crystal  space group  theory  spin splitting between the valence band edges [eV]  opposite-spin CBM relative to the overall CBM [eV]
CuAu2F12  C2/c  r2SCAN+U  0.06  0.39